C12H8N2Te4 (P-1), +2% biaxial strain in the (001) plane, other dimensions held by HSE06+D3(BJ) → electronic density of states near the Fermi level (within about 0.4 eV) 0.073 states/eV per atom, elastic strain energy 1.546 meV atom⁻¹, avg. in-plane stress (+ = tension) 0.842 GPa
Au2SnBi (Pmma) by r2SCAN (remark: doubtful) → electronic density of states near the Fermi level (within about 0.4 eV) 0.386 states/eV per atom
Co8Fe4AlSi3 (Pm-3m) by PBEsol → electronic density of states near the Fermi level (within about 0.4 eV) 1.038 states/eV per atom, spin polarisation in the vicinity of the Fermi level -65.44 %, maximum local spin moment 2.717 μ_B
MnNiAg6 (I4/mmm), at 12 GPa by PBEsol → electronic density of states near the Fermi level (within about 0.4 eV) 0.584 states/eV per atom, maximum local spin moment 3.913 μ_B
Sc2PdAu (P4/mmm) by r2SCAN → electronic density of states near the Fermi level (within about 0.4 eV) 0.666 states/eV per atom
Ag5Pd5Sn2 (Pmmm), Pmmm order with 33% unlike pairs by WC → electronic density of states near the Fermi level (within about 0.4 eV) 0.355 states/eV per atom
HfVSe4 (P21/m), no spin by rev-vdW-DF2 → electronic density of states near the Fermi level (within about 0.4 eV) 0.573 states/eV per atom, ΔE with respect to the FM-initialized state 56.40 meV per V atom
ZrW2 (P63/mmc) by r2SCAN → electronic density of states near the Fermi level (within about 0.4 eV) 0.520 states/eV per atom, arithmetic mean of the Voigt and Reuss shear moduli 88.59 GPa, Hill-averaged Young's modulus 234.5 GPa, C11 358.9 GPa, C12 156.1 GPa, C13 153.8 GPa
AgPtB (P-3m1), -1% uniaxial strain along [11-20] by HSE06 (remark: doubtful: the cells may differ in a second way, such as a distortion that only some of them made, so their differences needn't come from the stated change) → electronic density of states near the Fermi level (within about 0.4 eV) 0.312 states/eV per atom
Sr2Bi2S7 (Imma), at 2 GPa by PBEsol (remark: doubtful) → electronic density of states near the Fermi level (within about 0.4 eV) 0.245 states/eV per atom
V2MoIr9 (P4/mmm) by PBEsol → electronic density of states near the Fermi level (within about 0.4 eV) 0.729 states/eV per atom, arithmetic mean of the Voigt and Reuss shear moduli 236.9 GPa, Hill-averaged Young's modulus 582.5 GPa, C11 602.9 GPa, C12 237.9 GPa, C13 235.7 GPa
VWRu2Ni4Si10 (C2) by HSE06 → electronic density of states near the Fermi level (within about 0.4 eV) 0.168 states/eV per atom
Cs2LiFeC6N6 (Fm-3m) by MS1 → electronic density of states near the Fermi level (within about 0.4 eV) 0.255 states/eV per atom, spin polarisation in the vicinity of the Fermi level -99.80 %, maximum local spin moment 0.912 μ_B
PdBr2 (Pa-3) by LDA → electronic density of states near the Fermi level (within about 0.4 eV) 0.603 states/eV per atom, arithmetic mean of the Voigt and Reuss shear moduli 18.24 GPa, Hill-averaged Young's modulus 51.17 GPa, C11 107.9 GPa, C12 77.93 GPa, C44 20.80 GPa
Li5Ir6Al (Immm) by r2SCAN → electronic density of states near the Fermi level (within about 0.4 eV) 0.820 states/eV per atom
Mg6Zr3Sc5 (Amm2), Amm2 order with 50% unlike pairs by r2SCAN → electronic density of states near the Fermi level (within about 0.4 eV) 0.834 states/eV per atom, ΔE relative to the Amm2 ordered structure (62% unlike pairs) -3.387 meV atom⁻¹
Pt8Cu3AgGa4 (Immm), at 10 GPa by LDA (VWN) → electronic density of states near the Fermi level (within about 0.4 eV) 0.252 states/eV per atom
Mn3P (I-4), +1.6% uniaxial strain along [001] by HSE06 → electronic density of states near the Fermi level (within about 0.4 eV) 0.344 states/eV per atom, spin polarisation in the vicinity of the Fermi level -7.24 %, maximum local spin moment 3.289 μ_B
Cu3IrZn8 (Pm-3m) by r2SCAN → electronic density of states near the Fermi level (within about 0.4 eV) 0.354 states/eV per atom
Rh5CuAl6 (Cmmm) by WC → electronic density of states near the Fermi level (within about 0.4 eV) 0.388 states/eV per atom
ordered SnZnSe1.75Te0.25 (P3m1), on the lattice of Hg4Zn4Se7Te by PBEsol → electronic density of states near the Fermi level (within about 0.4 eV) 0.187 states/eV per atom
CrV2CN2 (Fmmm), +1% biaxial strain in the (001) plane, other dimensions held by r2SCAN (remark: doubtful) → electronic density of states near the Fermi level (within about 0.4 eV) 0.515 states/eV per atom, maximum local spin moment 2.011 μ_B, elastic strain energy 3.441 meV atom⁻¹, avg. in-plane stress (+ = tension) 5.782 GPa
LuPd3Au (P-1) by r2SCAN → electronic density of states near the Fermi level (within about 0.4 eV) 0.493 states/eV per atom, relative energy vs. Cm ordering 12.87 meV atom⁻¹
MnAl (P4/mmm), spins up-up-down by WC → electronic density of states near the Fermi level (within about 0.4 eV) 0.735 states/eV per atom, spin polarisation in the vicinity of the Fermi level 2.51 %, maximum local spin moment 2.602 μ_B, energy relative to the solution from a ferromagnetic initial guess 101.5 meV per Mn atom [measured: MnAl (τ, P4/mmm): ordered moment = 1.94 μB (for Mn)]